Within LAK on r2SCAN geometries, an O atom (bonded to 1 In and 3 Zn at 1.92 to 2.27 Å) in low-density a-InGaZnO4 model with ρ = 4.75 g·cm⁻³ (quenched structure 4, no defects) (remark: such values missed their lab check; a learned potential made the glass) is found to have a ¹⁷O quadrupole coupling constant (C_Q) of -0.47 MHz.